Calculated properties

GaPd₂Y (Pnma), r²SCAN geometry, cell setting with c < b < a; HSE06 + Boltzmann transport with a constant mean free path (remark: the same calculation in r2SCAN missed its lab check); ordinary low-field Hall coefficient RH for B ∥ a at 295 K (negative for electrons): 1.49 ×10⁻¹⁰ m³/C; low-field ordinary Hall constant at 295 K for a field applied along the b direction (positive if hole-like): 2.77 ×10⁻¹⁰ m³/C; 295 K low-field ordinary Hall coefficient (B along c, electrons negative, holes positive): 3.63 ×10⁻¹⁰ m³/C; low-field ordinary Hall constant at 295 K, averaged over field directions (positive if hole-like): 2.63 ×10⁻¹⁰ m³/C
a-GaZnO (Ga:Zn = 1:5), Zn atom (neighbours O at 1.91, 1.94, 2.21 and 2.21 Å; nearest metal Zn at 2.81 Å; 2.09 Å from the defect) at an O vacancy (charge +1; the missing O was bonded to 4 Zn; nearest metals Zn at 2.0 Å, Zn at 2.0 Å, Zn at 2.1 Å, Zn at 2.2 Å and Zn at 2.8 Å); HSE06 on r²SCAN geometries (remark: a learned potential made the glass; it may ionize in a larger cell; this form is never the stable one in HSE06); site-projected s spin magnetisation (PAW sphere): 0.026 electrons; p contribution to the atom's net spin in its projector augmented-wave (PAW) sphere: 0.023 electrons; net spin of d character in the atom's projector augmented-wave sphere: 0.011 electrons
wurtzite ZnO with Li on 25% of the cation sites and Sc on 25% of the cation sites, stress-free, one quasi-random Zn24Li12Sc12O48 cell; hybrid DFT (HSE06) (remark: not checked against measurements); longitudinal sound velocity v33^D: 5.89 km/s
the reaction CH2C(CH2)CHO* → CH2C(CH2)CO* + H* on Ru(0001); harmonic transition-state theory on r²SCAN+rVV10//rev-vdW-DF2 (remark: the same calculation in rev-vdW-DF2 missed its lab check on barriers); decadic logarithm of the forward rate coefficient in s⁻¹ at 200 °C: 11.5; decadic logarithm of the forward rate coefficient in s⁻¹ at 300 °C: 11.8; decadic logarithm of the forward rate coefficient in s⁻¹ at 400 °C: 12.0; log10 kb (s⁻¹ per site, unit coverages) at 300 °C: 8.4
amorphous InGaZnO_x (In/Ga/Zn molar ratio 5/1/6), In atom (with a share of the trapped electrons; neighbours O at 2.18, 2.25 and 2.27 Å; nearest metal Zn at 2.56 Å; 3.16 Å from the defect) at an O vacancy holding one H (charge -1; as H on metal; the missing O was bonded to 2 In and 2 Zn; nearest metals Zn at 1.9 Å, In at 2.1 Å, In at 2.1 Å, Zn at 2.5 Å and In at 3.2 Å); LAK ΔSCF on r²SCAN geometries (remark: not checked against measurements; a learned potential made the glass; it may ionize in a larger cell; metals trap two of the electrons, and in HSE06 such forms are almost never as stable as charge +1; without the cell's charged background, about 0.2 eV higher per unit of positive charge); In 3d core-level shift (CLS) from the mean In binding energy in the pristine film: -0.40 eV
amorphous InGaZnO_x (In/Ga/Zn molar ratio 2/1/2), O atom (of a hydroxyl; neighbours Zn at 2.08 Å (which has 5 O), In at 2.29 Å (4 O); H at 0.967 Å; 0.97 Å from the defect) at interstitial H (charge -1; as a hydroxyl; nearest metals Zn at 2.5 Å, In at 2.7 Å, Ga at 2.7 Å, Ga at 2.9 Å and Ga at 3.0 Å); DFT (r2SCAN) (remark: such values missed their lab check; a learned potential made the glass; it may ionize in a larger cell; metals trap two of the electrons, and in HSE06 such forms are almost never as stable as charge +1; includes a lasting rearrangement of the glass); ¹⁷O quadrupolar coupling constant C_Q: -6.88 MHz; EFG asymmetry parameter η: 0.30
first reaction intermediate formed when H₃PO₄ breaks the Ge-O bond of GeCl₃-OGeH₃ (a model cluster for GeO₂) in water, 3 further explicit waters, etchant at 1 mol/L, associative path; at this point: adduct; B3LYP-D4/C-PCM; Ge(central)–O(leaving) bond length: 1.776 Å
aqueous B(OH)₂-NHSiH₃ + F⁻ reaction (B–N cleavage, SiBN cluster model), 3 additional explicit H₂O, etchant at 1 mol L⁻¹, associative reaction path; DLPNO-CCSD(T)/CBS//B3LYP-D4 plus ωB97M-V/SMD solvation (remark: this method missed its lab check); activation free energy at 25 °C (largest rise from the reactants or any earlier minimum): 79.1 kJ mol⁻¹; lg(k/s⁻¹) per bond from Eyring theory at 25 °C and c(etchant) = 1 mol/L: -1.1
wz-GaN with a cation-site Y concentration of 8.33%, (0001) film, +3% biaxial strain, one Ga₄₄Y₄N₄₈ SQS, lowest-barrier unconstrained switching path found, 48 f.u.; DFT-LDA (remark: not checked against measurements); barrier height for polarization switching: 86.9 meV per formula unit
monoclinic HfO₂, defect pair of an interstitial hydrogen atom and nitrogen at the oxygen position (Hᵢ–N(O)), O site with 3 Hf ligands, mean bond length 2.08 Å, net spin moment 1 μB when the charge is +1 and 0 μB when it is 0; HISS (remark: one charge is never the lowest (negative U)); ΔQ (+1/0): 2.99 amu^½ Å; maximum atomic displacement between charge states +1 and 0: 0.24 Å
amorphous SiO₂ with 4.1 OH per 100 Å² of surface, reaction [C5H9O2]* + MoO2Cl2 → Cl* + [C5H9O2]MoO2Cl at a full inhibitor layer of pivalic acid (bound by tBuCOOH + OH* → C5H9O2* + H2O; 2.8 per nm²), less one molecule per cell,, 1.45 nm² surface unit cell; r²SCAN+rVV10 (remark: one patch of a glass that a learned potential made; the slab has a lower form); dTS(Mo–O), reacting atoms: 2.00 Å; dTS(Cl–Si), reacting atoms: 2.19 Å; dTS(Mo–Cl), reacting atoms: 2.69 Å; dTS(O–Si), reacting atoms: 3.10 Å
cubic BAs (F-43m), Sn on B's site, with the pure elements as reservoirs; r²SCAN with HSE06 band edges (remark: not converged with the cell's size; not checked against measurements); formation energy with the Fermi level at midgap: 3.78 eV; ground-state defect charge for EF − EV = Eg/2: 1 e
regular Si-O bond near the interface of Si4O5N2 on Si(001), 0.7 Å into the Si from interface 1, total charge 0, reaction: Si-O + HF → Si-F + H-O; r²SCAN+rVV10 (remark: one path at one site in one model; not checked against measurements); activation energy of the forward reaction: 0.42 eV; energy of the transition state relative to the final state: 1.40 eV; ΔE = E_final − E_initial: -0.98 eV
Ag_5 cluster adsorbed on Al(111), adsorbed without reacting with the surface; r²SCAN+rVV10 (remark: this method missed its lab check); energy of the heaped or upright form less the flat-lying form: 0.46 eV
interface model of monoclinic HfO₂(001) on a-SiO₂, O atom (bonded to 1 Si at 1.69 Å and 2 Hf at 2.12 Å; 2.8 Å from the defect's centre; 0.1 Å into the monoclinic HfO2 from the interface) at interstitial H (charge -1; 2.3 Å into the amorphous SiO2 from the interface) in a stack; HSE06 ΔSCF (remark: atoms' shifts narrowly missed their lab check; one small model of the interface; includes a wider rearrangement of the stack; atoms move off their sites); ΔBE of O 1s (reference: mean line inside monoclinic HfO₂, defect absent): 0.49 eV
thermally activated rhodium ALD on (111)-oriented Rh with (η5-C5H5)Rh(η2-C2H4)2, NH₃ and H₂ pulsed in that order, doses: 10 Pa for 2 s then 100 Pa for 10 s then 100 Pa for 10 s, with 5 s purges; a mean-field microkinetic model on rev-vdW-DF2 (worse than guessing on published processes) (remark: this model missed its lab check; the model has no sink for the precursor's carbon, so any that stays limits growth; no sign that the precursor is stable; the precursor may go on decomposing, so the real window may end far lower; the film may be impure); upper temperature limit of the ALD window (scanned from 50 to 400 °C): 400 °C
aqueous oxidation of the Si-B bond of SiH2(OH)-BH3⁻ (a cluster model of boron-doped silicon) by H2O2, +3 explicit H2O, 1 M etchant, 1-step oxidation; DLPNO-CCSD(T)/CBS//B3LYP-D4 plus ωB97M-V/SMD solvation (remark: this method missed its lab check; the change with temperature is unreliable; B3LYP-D4 and ωB97M-V disagree, so the saddle may be misplaced); lg(k/s⁻¹) per bond from Eyring theory at 80 °C and c(etchant) = 1 mol/L: -7.0
P substituting for Si at the coincidence interface of tetragonal MoSi2(110) with Ti-terminated TiN(111), substituting on the most compressed Si site, one solute atom per 0.71 nm², matched at 4:9 surface cells, rotated by 0.1°, TiN strained by 0.9% and 0.6%; DFT (r2SCAN) (remark: not checked against measurements; an idealized interface, with no sites tried inside the TiN); segregation energy E_seg (zero: solute substituting in bulk MoSi₂, negative: bound): -0.58 eV
a-GaZnO (Ga:Zn = 1:2), O atom (neighbours Zn at 1.90 Å (which has 3 O), Zn at 1.97 Å (4 O), Zn at 2.01 Å (4 O), Zn at 2.04 Å (3 O); 2.48 Å from the defect) at an O vacancy (charge +1; the missing O was bonded to 4 Zn; nearest metals Zn at 1.7 Å, Zn at 1.7 Å, Zn at 2.2 Å, Zn at 3.2 Å and Zn at 3.3 Å); LAK on r²SCAN geometries (remark: a learned potential made the glass; the structure isn't a minimum in HSE06; this form is never the stable one in HSE06); site-projected s spin magnetisation (PAW sphere): 0.004 electrons; p contribution to the atom's net spin in its projector augmented-wave (PAW) sphere: 0.054 electrons
a-In-Ga-Zn-O (In:Ga:Zn = 3:1:2) containing an H_i defect, mean over samples; DFT (r2SCAN) (remark: a learned potential made the glass; not checked against measurements; the RPA puts such levels lower in energy; some of its traps are shallow in r2SCAN, and may ionise in a larger cell); Ec − E(+1/-1), lowest-energy site for each charge state: -1.00 eV
a-InGaZnO₄ obtained at a quenching rate of 270 K ps⁻¹, In atom (bonded to 5 O and 1 H; to 5 O without the defect; 1.87 Å from the defect) at interstitial H (charge -1; as H on metal; nearest metals Zn at 1.7 Å, In at 1.9 Å, Zn at 2.6 Å, Ga at 2.8 Å and Ga at 3.0 Å); DFT (r2SCAN) (remark: such values missed their lab check, which had only other elements; a learned potential made the glass; usually not the lowest form at this charge); ¹¹⁵In quadrupolar coupling constant C_Q: 203 MHz; EFG asymmetry parameter η: 0.36
cubic TiSrO₃, aluminum at the strontium position (Al(Sr)); r²SCAN with HSE06 band edges + a hydrogenic model with r²SCAN's band mass (remark: the host's gap is unsure; this method missed its lab check); transition level ε(0/1+) measured from the VBM: 3.33 eV; transition level ε(0/1+) measured down from the CBM: 0.00 eV
(2×1)-reconstructed Si(100) carrying one H on every dimer atom, etch step (*Si)2SiF2 + HCl(g) → (*Si)SiClF2 + *SiH (HCl breaking the Si-Si back bond; once the site has reacted with 1 HF), surface unit cell of 1.18 nm²; r²SCAN+rVV10 (remark: not checked against measurements); adsorption energy before reaction (negative if bound): -0.21 eV; reaction energy relative to the separated reactants: -0.76 eV
a-In-Ga-Zn-O (In:Ga:Zn = 1:2:1) containing an H_i defect, charge state +1, OH group bound to Ga (1.87 Å) and In (2.13 Å) through O, H···O distance to the next O 1.65 Å; DFT (r2SCAN) (remark: a learned potential made the glass; this method's wavenumbers just missed their lab check); harmonic vibrational frequency of the O-H stretch: 2995 cm-1; r(O–H): 1.001 Å; QB(H): 0.63 e
gaseous LaF2, name: lanthanum difluoride; ωB97M-V without VV10//ωB97X-D3(BJ); dipole moment: 3.49 D
reaction Mo((CH3)3CN)2(N(CH3)2)2(g) + 9 H2(g) → Mo(s) + 2 N2(g) + 12 CH4(g); RPBE//rev-vdW-DF2 (remark: this method missed its lab check, putting depositions too far uphill); ΔE_rxn (electronic): -9.77 eV; Gibbs free energy of reaction at 200 °C and 1 bar partial pressure of each gas: -12.28 eV; Gibbs free energy of reaction at 300 °C and 1 bar partial pressure of each gas: -12.96 eV; Gibbs free energy of reaction at 400 °C and 1 bar partial pressure of each gas: -13.59 eV
reaction [Zr(OH)₄(H₂O)₂] + C₃H₆O₃ ⇌ [Zr(C₃H₄O₃)(OH)₂(H₂O)₃] + H₂O in aqueous solution, ligand, in any protonation state: L-lactate; PBE0-D3(BJ)/SMD//B3LYP-D4 with 12 explicit outer waters (remark: not checked against measurements, and ωB97M-V/SMD's mean absolute error on binding constants is 1.8 log units); log K at 25 °C: 8.8
gaseous SnMe3I, name: iodotrimethyltin; ωB97X-D3(BJ); E_ZPE: 2.980 eV
Cu(110) + 8.4 N/nm² (adsorbed on the bare surface), surface unit cell of 0.72 nm²; r²SCAN+rVV10 (remark: a rebuilt layer, which a real surface needn't reach; from a provisional projection); mean ICOHP of the intact Cu–Cu back bonds before modification, for surface Cu bonded to 2 N of the added atoms: -0.90 eV; avg. ICOHP (Cu–Cu back bonds, intact), after modification, surface Cu bound to 2 added N: -0.50 eV
Si-O bond breaking by aqueous HF/H₃PO₄ etchant in the Si(CH₃)(OH)₂-OSiH₃ cluster model of low-k carbon-doped oxide, reactants plus 3 explicit H2O, preformed etchant complex conc. 1 M, associative mechanism; PBE0-D3(BJ)/SMD//B3LYP-D4 (remark: this method missed its lab check); ΔG of the reactant complex vs. separated reactants (25 °C): 17.4 kJ mol⁻¹; ΔG‡(TS1) vs. separated reactants (Si–F formation + H transfer, 25 °C): 65.6 kJ mol⁻¹; Gibbs free energy of the first intermediate (adduct) relative to the separated reactants at 25 °C: 52.1 kJ mol⁻¹; Gibbs free energy of the second intermediate (adduct) relative to the separated reactants at 25 °C: 58.6 kJ mol⁻¹; Gibbs free energy change from the separated reactants to the product complex at 25 °C: 12.9 kJ mol⁻¹
wz-ZnO with a cation-site Mg concentration of 33.3%, 0 GPa, one Zn₃₂Mg₁₆O₄₈ quasirandom supercell, spatially uniform +P to −P switching through P6_3/mmc; DFT-LDA; c-axis spontaneous polarization, half the polarization change on switching: 84.9 μC/cm2
rock-salt MgO, carbon at the oxygen position (C(O)), charge +1, spin 3/2, about Oh symmetry, nucleus: Mg with 5 O at 1.98 to 2.10 Å and 1 C at 2.25 Å, 2.25 Å from the atom with the most spin, mean of 6 alike; r²SCAN on HSE06 geometries; ²⁵Mg quadrupolar coupling constant CQ: 0.01 MHz; atomic spin population (Voronoi partitioning): 0.042 electrons